Simulation summary

compound, space group, theory, calculated band gap [eV]
Bi2O(SeO3)2, #138, DD-RSH-CAM with spin-orbit coupling, 3.84